Simulation summary

At the r²SCAN level, silicon-site tungsten (W(Si)) in zinc-blende GeSi (modeled as ordered, net defect charge -1 e, total spin 1/2) shows a W displacement from the ideal lattice site of 0.00 Å.